DFT results

Within r2SCAN+rVV10, the etch step (*Si)2SiBr2 → the surface without it + SiBr2(g) (SiBr2 leaving; once the site has reacted with 1 HBr) on H/Si(111) at a coverage of one H on every top-layer Si atom (simulation cell of 1.15 nm²) is found to have a zero-point correction to the reaction energy to the separated products of -0.09 eV.
The reaction O-H* + Sn(iPr)(NMe2)3 → O-Sn(iPr)(NMe2)2* + HNMe2 (first ligand exchange) on hydroxylated rutile SnO2(110) with 4.7 terminal OH and 4.7 bridging OH per nm² (A = 1.29 nm² per surface cell) was studied in r2SCAN+rVV10 (remark: other bonds change too; sensitive to the slab's thickness), where its change in zero-point energy from the separated reactants to the separated products equals 0.03 eV.
Within r2SCAN+rVV10, the etch step HCl(g) → Cl (on 1 Al) + H (on 1 OH) (HCl splitting its H-Cl bond, starting over Al and O) on hydroxylated α-Al2O3(1-102) (4.1 nm⁻² terminal OH, 4.1 nm⁻² bridging OH) (simulation cell of 1.22 nm²) is found to have a change in zero-point energy from the separated reactants to the product of 0.15 eV.
Within r2SCAN+rVV10, the etch step *MoF5 + *F → MoF6(g) (the Mo is an adatom, and takes F from the terrace) on Mo(110) with 8.0 F per nm² on its terrace (1.12 nm² cell) is found to have a zero-point correction to the reaction energy to the separated products of 0.02 eV.
The etch step SF4(g) → F (on 2 Ga) + SF3 (on 1 O) (SF4 breaking its S-F bond) on pristine (010) facet of β-phase Ga2O3 (simulation cell of 1.37 nm²) was studied in r2SCAN+rVV10 (remark: the surface is metastable, as it has a lower form), where its change in zero-point energy from the separated reactants to the product equals 0.03 eV.
The reaction Ga(CH3)3(g) → Ga(CH3)2* + CH3* (dissociative adsorption; Ga(CH3)2 goes to the N atom and CH3 to the Al atom) at two top atoms that face each other across a trough (bare Al and bare N) on clean (10-10) surface of AlN (A = 1.23 nm² per surface cell) was studied in r2SCAN+rVV10, where its zero-point vibrational energy (ZPVE) correction to the reaction energy of the product relative to the separated reactants equals -0.01 eV.
Within r2SCAN+rVV10, the ligand transfer F* + AlCl(CH3)2 → CH3* + AlFCl(CH3), which hands CH3 to a top Mg atom (originally bonded to 5 F) on (110) surface of MgF2 (surface area of 1.58 nm² per cell) (remark: the product has a lower form) is found to have a ΔE_ZPE for the reaction, from isolated reactants to isolated products of -0.03 eV.
The etch step HF(g) → F (on 1 Ge) + H (on 1 O) (HF splitting its H-F bond, starting over Ge and O) on bare (110)-oriented rutile GeO2 surface (simulation cell of 1.07 nm²) was studied in r2SCAN+rVV10 (remark: sensitive to the slab's thickness), where its change in zero-point energy from the separated reactants to the product equals 0.13 eV.
The ligand transfer Cl* + Si(CH3)3(NMe2) → NMe2* + SiCl(CH3)3, which hands NMe2 to a top Cu atom (originally bonded to 3 Cl) on (110) surface of CuCl (surface area of 1.60 nm² per cell) was studied in r2SCAN+rVV10 (remark: other bonds change too; the product has a lower form; the whole slab distorted, so it may not be the real surface), where its ΔE_ZPE for the reaction, from isolated reactants to isolated products equals 0.01 eV.
The etch step *PdBr + *Br → PdBr2(g) (the Pd is an adatom, and takes Br from the terrace) on Pd(111) + 1.0 Br nm⁻² (terrace) (surface area of 1.05 nm² per cell) was studied in r2SCAN+rVV10 (remark: another form of the site takes a further ligand with no barrier; r2SCAN+rVV10's magnetism here may be an artefact; the open-shell product is less sure), where its zero-point correction to the reaction energy to the separated products equals -0.03 eV.
The reaction Bi (second layer) + Ge (top layer) → Bi (top layer) + Ge (second layer) (direct exchange between the top two layers; the two bonded atoms swap places directly, with no adatom or vacancy to help) on clean (001) surface of germanium with 2×1 periodicity (A = 2.56 nm² per surface cell) was studied in r2SCAN+rVV10, where its change in the calculated reaction energy on including ZPE equals 0.01 eV.
The ligand transfer F* + AlCl(CH3)2 → Cl* + AlF(CH3)2, which hands Cl to a top In atom (originally bonded to 3 O and 3 F) on fluorinated bixbyite In2O3(111), with 3.4 F per nm² (1.78 nm² cell) was studied in r2SCAN+rVV10, where its ΔE_ZPE for the reaction, from isolated reactants to isolated products equals 0.01 eV.
Within r2SCAN+rVV10, the reaction Br* + H* → HBr (ligand's removal by adsorbed hydrogen; following HBr → Br* + H*) on pristine Ta(110) surface (A = 1.23 nm² per surface cell) is found to have a zero-point energy correction to the reaction energy to the separated products of -0.05 eV.
The etch step PF3(g) → F (on 1 Si) + PF2 (on 1 N and 1 Si) (PF3 breaking its P-F bond) on bare β-Si3N4(0001) (1.50 nm² cell) was studied in r2SCAN+rVV10 (remark: the surface is metastable, as it has a lower form), where its change in zero-point energy from the separated reactants to the product equals 0.10 eV.
Within r2SCAN+rVV10, the reaction Si-O + HBr → Si-Br + H-O of one molecule with one Si-O bond in amorphous SiOCN network in which 11% of the atoms are hydrogen (simulation cell Si40O40N18C10H14) (one bond chosen as representative, 1.62 Å long, coordination 3 O + 1 N at the attacked Si and 2 Si at the leaving O, angle at that O 120°) (remark: the glass is a bond-switching model; the attacked bond doesn't fully break) is found to have a ZPE(products) − ZPE(free reactant molecule) − ZPE(empty glass) of 0.14 eV.
The reaction Cl* + H* → HCl(g) (recombinative desorption) at the two atoms of one dimer (Si-Cl and Si-H) on otherwise clean Si0.5Ge0.5(001) 2×1 surface (A = 2.46 nm² per surface cell) was studied in r2SCAN+rVV10 (remark: one random arrangement of the alloy), where its zero-point energy correction to the reaction energy to the separated products equals -0.08 eV.